First-principles data

When monoclinic C6H4N2Se (space group P21/c) (P = 3 GPa) is calculated with HSE06+D3(BJ), the theoretical band gap is 4.0 eV.

When rhombohedral Ag6Co (space group R-3) is calculated with PBEsol+SOC, the theoretical band gap is 0.0 eV.